First-principles data

Compound & Space group & Case & Functional & Mean strain normal to the load axis [%] \\
\hline
GeSi$_3$C$_3$Sn & P3m1 & -1.6% [11$\bar{2}$0] uniaxial strain & DFT-PBE & 0.365 \\
CoNiO$_2$ & R$\bar{3}$m & +0.75% [0001] uniaxial strain & DFT-PBEsol & -0.343 \\
ordered In$_{0.5}$Ga$_{0.5}$N & P3m1 & -0.5% [11$\bar{2}$0] uniaxial strain & DFT-PBEsol & 0.136 \\
Ge$_5$Si$_9$ & R3m & -0.75% [0001] uniaxial strain & DFT-PBE & 0.119 \\